Calculated properties

Task: estimate the rev-vdW-DF2 result for the Ni_n cluster (n = 4) adsorbed on a 1T-phase PtSe2 monolayer (most stable structure located, not reacted with the substrate) (remark: the same calculation in r2SCAN+rVV10 missed its lab check; rests on an intact structure that is metastable against reacting with the surface; the program warned about an electronic state).
Answer: binding energy per atom against free atoms (positive if bound) 3.18 eV

Task: estimate the RPBE result for a 3-atom Bi cluster on θ-TaN(0001) with a full layer of NH in the sites of the next N (most stable structure located, not reacted with the substrate) (remark: the same calculation in r2SCAN+rVV10 missed its lab check; an idealized termination).
Answer: binding energy per atom against free atoms (positive if bound) 1.49 eV